Crystal; Method; Remark; Reaction enthalpy at 298 K [kJ mol⁻¹]
gas-phase reaction CF2C(OH)CHC(CF3)OH → CF2CCHC(CF3)O + H2O; r2SCAN+rVV10//PBE0-D3(BJ); not checked against measurements; 129.9